First-principles data

As₂Se₃, neutral selenium monovacancy (V_Se) (site 1 of 2) in a sheet, cell size N_atoms = 30 by PBE -> electron affinity 3.62 eV
L12 VPt₃, (111)-oriented surface, 13.6 Å slab by PBE -> surface energy σ 1.70 J/m2